Fe6GaAl (P4/mmm)
functional: DFT-HSE06
remark: doubtful: it relaxed to a cell whose proportions differ from the given one's by over 8%
ΔEf: -0.15 eV/atom

BaScCuTe2Se (Cmc21)
functional: DFT-PBEsol
ΔEf: -1.27 eV/atom

InGa3N4 (I-42m)
functional: r2SCAN+rVV10
remark: doubtful: it includes the strain energy of another functional's geometry
ΔEf: -0.54 eV/atom

trigonal SrFe2O6 (P-31m, #162)
functional: r2SCAN+rVV10
remark: doubtful: it includes the strain energy of another functional's geometry
ΔEf: -1.79 eV/atom

monoclinic Ti3Al7 (C2/m, #12)
functional: DFT (LDA)
remark: doubtful: it includes the strain energy of another functional's geometry
ΔEf: -0.44 eV/atom

MgGa2GeO6 (C2/c)
functional: DFT (LDA)
remark: doubtful: it includes the strain energy of another functional's geometry
ΔEf: -2.13 eV/atom

rhombohedral ordered ZnS0.2Se0.6Te0.2 (R3m, #160)
functional: DFT-r2SCAN
ΔEf: -0.79 eV/atom

monoclinic BaSr2Mg3O6 (C2, #5)
functional: SevenNet-0 (machine-learned potential)
ΔEf: -2.62 eV/atom